Simulation summary

DFT-PBE gives ScHfRu2 (P4/mmm) (remark: without LO-TO splitting) a highest optical phonon frequency at Γ of 278 cm^-1.

DFT-PBE gives MnFePtGa (F-43m) (remark: without LO-TO splitting) a highest optical phonon frequency at Γ of 226 cm^-1.

DFT-PBEsol predicts that YSc2InN4 (I-4m2) (remark: without LO-TO splitting) has a highest optical phonon frequency at Γ of 511 cm^-1.

PET-MAD-S 1.6 (machine-learned potential) gives InGaNSb (R3m) (remark: without LO-TO splitting) a highest optical phonon frequency at Γ of 559 cm^-1.